Calculated properties

LiO$_2$Cl, bromine at the chlorine position (Br$_{Cl}$) in a sheet, 1-in-8 replacement
functional: r2SCAN
remark: doubtful
ionization potential: 5.47 eV

(010) AgCdInS$_3$ surface (Cm, #8), 8.1 Å thick
functional: HISS
ionization potential: 6.80 eV

(010) CdHg$_4$S$_2$Se$_3$ surface (Imm2, #44), 8.5 Å thick
functional: HSE06
ionization potential: 5.99 eV

MoO$_2$Cl$_2$ (Pmc2$_1$, #26), freestanding sheet, 1L
functional: r2SCAN+rVV10
ionization potential: 8.43 eV